When the (10-12) surface of Sc2Ta2W3Re2 (space group P-3m1) is calculated with r2SCAN+rVV10, the E_surf is 3.21 J m-2.